Simulation summary

According to PW91, antifluorite GeMg2 has a calculated smallest direct gap of 1.071 eV. In experiments on it, the smallest direct gap is 1.6 eV (fluorite, Γ15 to Γ1 transition, from optical spectra).

At the SCC-DFTB (tight binding) level, the (110) surface of Ag in Fm-3m (7.1 Å film) shows a density of states within about 0.2 eV of the Fermi energy of 0.327 states/eV per atom.

According to r2SCAN, an ultrathin sheet of SnTe in R-3m (2 monolayers) has a conduction band minimum below the vacuum level of 4.00 eV. As measured, SnTe (Fm-3m) has an electron affinity of 4.2 eV (8e+20 carriers per cm³, from Al-Al2O3-SnTe junction, tunnelling).

At the HSE06 level, a (110) slab of AsIn (~11 Å thick, outermost As replaced by P) shows an ionization potential (IP) of 5.39 eV.

At the PBEsol level, ordered In0.5Ga0.5P0.5Sb0.5 (11-20) in P3m1 (t_film = 8.4 Å) shows a γ_surf of 0.25 J/m2.

According to r²SCAN+D3(BJ), Li2GaPTe in P4/mmm has a density of states within about 0.4 eV of the Fermi energy of 0.213 states/eV per atom.

At the PBEsol level, the Ta_Hf defect (site 2 of 2) in ordered Hf0.75Zr0.25O2 in P-4m2 (sublattice concentration 1/12) (remark: doubtful) shows a maximum local spin moment of 0.320 μB.

According to rev-vdW-DF2, gamma-O7Si2Y2 (010) in P2_1/c (t_film = 10.8 Å) has an ionization potential (IP) of 6.61 eV.

At the WC level, CNTiZr in P4mm shows a density of states within about 0.4 eV of the Fermi energy of 0.267 states/eV per atom.

At the MACE-MPA-0 (machine-learned potential) level, ordered PtSe0.5Te1.5 (010) in Cm (t_film = 6.0 Å) shows a γ_surf of 0.63 J/m2.

According to PBE, Cs2IrCl6 in Fm-3m has a magnetic moment of 0.11 μ_B/atom.

At the r2SCAN level, ordered W0.5Mo0.5PAs in Cm shows a lattice constant a of 11.47 Å, a lattice constant b of 3.230 Å, a unit-cell parameter c of 5.163 Å and a conventional unit cell angle β of 90.60 degrees.

According to HSE06@PBE, ordered Ga0.5Al0.5N (11-20) in P3m1 (t_film = 6.3 Å) has an ionization potential (IP) of 6.72 eV.

At the LDA level, the (100) surface of CrNbO4 in I-4m2 (7.7 Å film) shows a maximum local spin moment of 2.737 μB.

At the rev-vdW-DF2 level, the Cl_S defect (site 1 of 2) in PS3Zn in C2/m (sublattice concentration 1/18) (remark: doubtful: a label or description may not fit the structure that was computed) shows a mean shortest interatomic distance from the doping site of 2.493 Å.

At the r2SCAN level, Al3As6Ga2In in Cm (remark: doubtful: it includes the strain energy of another functional's geometry) shows an E_f of -0.53 eV atom⁻¹.

At the MACE-MPA-0 (machine-learned potential) level, ordered Al0.75In0.25N in P-43m shows a volume per atom of 11.8 Å³/atom.

At the PBEsol level, the neutral Ge_Si defect in CoGeIrSi in P2_1 (32 atoms per supercell) shows an average outward breathing displacement of the defect's nearest neighbours of 0.034 Å and a maximum host-atom displacement Δr_max of 0.075 Å.

According to r²SCAN+D3(BJ), an ultrathin sheet of CuO2Sn in P4mm (2 monolayers) has a density of states within about 0.2 eV of the Fermi energy of 0.227 states/eV per atom.

At the r2SCAN level, BaIn4 in I4/mmm shows a calculated E_g of 0.00 eV.

At the PBEsol level, BRbSe3 (010) in P2_1/c (t_film = 18.4 Å) shows a ⟨d_NN⟩ of 2.328 Å, a geometric slab thickness excluding atomic radii of 16.47 Å and a shortest interatomic distance d_min of 2.037 Å.

According to SevenNet-l3i5 (machine-learned potential), a neutral O interstitial in Ge5SiN8 in Pm (28-atom cell, from the pure elements) has a formation energy of 1.13 eV.

At the r2SCAN level, Ta2W2Ge3Si5 in Pm shows a density of states within about 0.4 eV of the Fermi energy of 0.240 states/eV per atom.

At the PBE level, the Pb_Sn defect in ordered Sn0.5Ge0.5 in P3m1 (sublattice concentration 1/18) shows a substitution energy E_sub of 0.50 eV.

At the PBEsol level, the neutral H_i defect in ordered Ga0.5Al1.5O3 in R3 (relative to the pure elements, supercell of 40 atoms) shows a formation energy of 3.66 eV.

According to HSE06@PBE, an ultrathin sheet of β-InSe (1-layer-thick film) has an ionization potential (IP) of 6.44 eV.

At the PBE0 level, FeNiSb in R3m shows a calculated largest eigenvalue gap in the neighborhood of the Fermi level of 0.868 eV, a calculated highest occupied to lowest unoccupied eigenvalue gap of 0.868 eV and a maximum local spin moment of 3.529 μB.

At the PBE level, the (10-10) surface of delafossite CuInO2 in R-3m (5.8 Å film) shows a ⟨d_NN⟩ of 1.879 Å, a geometric slab thickness excluding atomic radii of 5.610 Å and a shortest interatomic distance d_min of 1.745 Å.

According to WC, the (100) surface of VCoSi in Pnma (11.8 Å film) has an E_vac − E_F of 4.73 eV.

According to HSE06@PBE, the (100) surface of MgAs2O6 in P42/mnm (8.9 Å film) has a conduction band minimum below the vacuum level of 6.15 eV.

At the PBEsol level, N substituting for O (site 2 of 3) in NaH2AlCO5 in Imma (1 in 20) shows a net magnetic moment of the simulation cell (spin only) of 1 μB and a maximum local spin moment of 0.320 μB.

At the PET-OMat-S (machine-learned potential) level, GaIn2Sb3 (100) in Imm2 (t_film = 6.8 Å) shows a γ_surf of 0.38 J/m2.